With HSE06 (partly with r2SCAN force constants) + T-matrix and Boltzmann transport, we obtain for Co(Hf) in m-HfO2 (1 × 10^20 defects per cm^3, each with charge -2 and 3 unpaired electrons, no scattering by free carriers, mean over crystal directions) (remark: the same calculation in r2SCAN missed its lab check on dopants that give free carriers; the defect's scattering is probably a little low; leaves out scattering by the defect's spin or reorientation; the host's anharmonic force constants fit less well than usual) a phononic thermal conductivity k_ph at 200 K of 16.9 W/m·K, a phononic thermal conductivity k_ph at 400 K of 8.57 W/m·K and a phononic thermal conductivity k_ph at 600 K of 5.94 W/m·K.
Calculations on a vacant O site at the (110)-oriented 180° domain wall in tetragonal-phase PbTiO3 (biaxially clamped to SrTiO3 along a and b, defect charge state +2, located at (0.5, 0.5, 0) of the paraelectric parent cell, periodic wall area 91 Å² per defect) with r2SCAN on r2SCAN+rVV10 geometries (remark: not checked against measurements; uncorrected for its images' field, which can attract the wall) yield an energy barrier for the domain wall to step through the defect in the easier direction of 0.030 eV, an energy barrier for the domain wall to step through the defect in the harder direction of 0.031 eV, a maximum cumulative energy rise as the domain wall passes the defect, easier direction of 0.632 eV and an overall activation energy for the domain wall to cross the defect, harder direction of 0.633 eV.
Calculations on a periodically repeated stack of (100)-oriented TiO2 and ZrO2 layers on a common anatase lattice (sublayers of 2 and 2 cation planes, respectively, stress-free P2/c structure) with r2SCAN+rVV10 (remark: not checked against measurements) yield a Zr effective coordination number of 5.9, a greatest distance of any Zr atom from its ideal site of 0.06 angstrom and a greatest distance of any O atom from its ideal site of 0.12 angstrom.
With r2SCAN+rVV10, we obtain for a gain peak (mostly the Ge-H stretch of GeH bonded to three Ge; the lower in wavenumber of 2 such) in the infrared difference spectrum (after less before, reacting groups only, field normal to the surface, 20 cm-1 line width) of the step Ge-H* + SiMe3(NMe2) → Ge-SiMe3* + HNMe2 on Ge(111) slab with a single H atom adsorbed on every top-layer atom (supercell cross-section 1.2 nm²) (remark: not checked against measurements; the product may have lower forms) an IR band strength gained per cell, quoted for a single line with the same peak height of 40 km/mol.
With rev-vdW-DF2, we obtain for the sublimation 1/2 La2(C5H4Me)4(OiPr)2(s) → LaC15H21O(g) (molecular crystal, space group P21/c, Z = 2 in the primitive cell, hypothetical structure based on the Y analogue) (remark: this method missed its lab check on differences between like compounds; this functional's sublimation energies depend on the pseudopotentials) an electronic sublimation energy (no vibrational corrections) of 194.7 kJ/mol and a heat of sublimation at 298 K (approximated as static energy − 2RT) of 189.8 kJ/mol.
Calculations on a Zn atom (bonded to 4 O; 3.32 Å from the defect) at an O vacancy (charge +2; the missing O was bonded to 4 In; nearest metals In at 2.2 Å, In at 2.3 Å, In at 2.4 Å, In at 2.8 Å and Zn at 3.2 Å) in a-InZnO (In:Zn = 1:1) with r2SCAN (remark: such values missed their lab check; a learned potential made the glass; the sign means little, as η is near 1) yield a ⁶⁷Zn quadrupole coupling C_Q (eQV_zz/h) of -23.1 MHz and an EFG tensor asymmetry of 0.94.
With r2SCAN, we obtain for CuAl2 (θ phase) (211) twin boundary with In on Cu sites (solute on the Cu site 0.5 Å away from the interface plane, boundary area of 0.74 nm² per solute atom) (remark: not checked against measurements; a lower, rearranged form isn't counted) an E_seg relative to a substitutional site in bulk CuAl2 (negative if bound) of -0.25 eV.
With LAK on r2SCAN geometries, we obtain for MgZnO2:Ce (space group Pmc2₁) with Ce substituting 12.5% of Zn, [Ce_Zn] = 2.6×10²¹ cm⁻³ (ordered alloy, neutral dopants in a periodic supercell, undoped r2SCAN lattice parameters, without SOC) (remark: the same calculation in HSE06 missed its lab check) a Fermi level position above the VBM of 4.438 eV and an increase in the optical absorption threshold energy of 1.608 eV.
Calculations on the reaction SiCl4* → SiCl3* + Cl* on Si-terminated tetragonal MoSi2(112) precovered with 14.5 F per nm² (1.24 nm² cell) with optB88-vdW//rev-vdW-DF2 (remark: the same calculation in rev-vdW-DF2 missed its lab check on clean surfaces' barriers; the surface itself rearranges; the layer has a lower arrangement that the search missed; the saddle has no imaginary mode on a rigid slab; may include a further rebuilding of the surface; the saddle is mainly another motion than the bond's breaking) yield a reaction barrier measured from the adsorbed reactant of 3.01 eV.
Calculations on Na(i) in Mo2C [Pbcn] with r2SCAN yield a partial charge on sodium from Bader analysis of 0.69 e, a Na magnetic moment of 0 Bohr magnetons, a V_rel of 12.9 Å3, a nearest Na–Mo separation of 2.34 angstrom and a nearest Na–C separation of 2.36 angstrom.
With PBEsol on HSE06 geometries, we obtain for a nearest-neighbor Na(i)–Pt(Si) pair in Si (charge 0, spin 1/2, about C1 symmetry, nucleus: Si with 1 Pt at 2.33 Å and 3 Si at 2.33 to 2.38 Å, 2.33 Å from the atom with the most spin) (remark: the ground state is unsure) a N↑ − N↓ in the atom's Voronoi cell of 0.108 electrons.
Calculations on the reaction O-AlMe2* + Me2NNH2 → O-AlMe(NHNMe2)* + CH4 (co-reactant's ligand exchange; following O-H* + AlMe3 → O-AlMe2* + CH4; the grafted Al is bonded to one O and one OH of the surface) on (101)-oriented alpha-cristobalite SiO2 with a silanol number of 4.9 OH/nm2 (all single silanols) (slab area 1.63 nm² per cell) with r2SCAN+rVV10 (remark: includes a rearrangement of the surface) yield a ZPE correction to E_ads (before reaction) of 0.03 eV.